Calculated properties

r2SCAN+D3(BJ) predicts that a neutral Te-on-Ti antisite in Hf2TiTe6 (R-3) (36-atom cell) has a D(E) averaged from about 0.4 eV below to about 0.4 eV above EF of 0.328 states/eV per atom.

PET-MAD-S 1.6 (machine-learned potential) predicts that InAl3P2Sb2 (R3m) has a ΔEf of -0.37 eV atom⁻¹.